formula; space group; case; theory; result
Nb2Fe intermetallic; I4/mmm; (105) surface plane; r2SCAN; surface energy 2.50 J/m²
calcium technetium oxide (CaTcO3); Pnma; -; HSE06; "theoretical Eg^dir 2.64 eV; ρ 5.36 g cm⁻³; ΔE vs. competing phases -49 meV/atom"
Ti5Mn2Pd3 intermetallic; R-3m; double counting: fixed, bands: r2scan, kelvin: 600; r²SCAN+DMFT at 600 K with a fixed double counting, paramagnetic; "DMFT gap in the paramagnetic phase 0.0 eV; effective mass enhancement from dynamical mean-field theory 1.20; largest long-time local moment (z component, paramagnetic DMFT) 0.18 Bohr magnetons; largest equal-time local moment along one axis in DMFT 1.85 Bohr magnetons"
CrH3; R-3c; -; HSE06; theoretical Eg^dir 2.87 eV
potassium yttrium oxide (KYO2); R-3m; -; r²SCAN+rVV10; ΔHf -3.07 eV/atom
Pd2MnIn intermetallic; Pmma; -; r2SCAN; "ρ 9.72 g cm⁻³; energy of cohesion 3.95 eV/atom; density of states at the Fermi level 0.298 per eV per atom"
manganese chromium vanadium telluride (MnCr6VTe12); P312; -; r2SCAN; K0 45 GPa
HfVZn2; P3m1; -; r2SCAN; ΔHf -0.17 eV/atom
AcMnGa3 intermetallic; Pm-3m; double counting: fixed, bands: pbesol, kelvin: 600; PBEsol+DMFT at 600 K with a fixed double counting, paramagnetic; "DMFT gap in the paramagnetic phase 0.0 eV; effective mass enhancement from dynamical mean-field theory 1.47; Sommerfeld coefficient γ per formula unit from DMFT 7.2 mJ/(mol K²); largest long-time local moment (z component, paramagnetic DMFT) 0.65 Bohr magnetons; largest equal-time local moment along one axis in DMFT 2.15 Bohr magnetons"
nickel scandium rhodium oxide (NiScRhO5); Cc; -; r²SCAN+U; magnetic moment 0.00 μ_B/atom
tin germanide (Sn6Ge); P4/mmm; -; r2SCAN; ΔHf 0.24 eV/atom
Mg2HfSe4; Cmmm; (010) surface; r²SCAN+rVV10; surface energy 0.53 J/m²
Ba2AsI; R-3m; -; r2SCAN; ΔHf -1.76 eV/atom
rock-salt ScN; -; -; AMSET (on r²SCAN's bands); "electron mobility in the cell 893.1 cm2/V·s; hole mobility (μh) of the cell's absorber 405.8 cm2/V·s"
Cr3Ge; Pm-3n; -; PBEsol; ΔHf -0.17 eV/atom
Au3Ag12Te6SBr; R3; -; r²SCAN+rVV10; atomic volume 23.3 Å³ per atom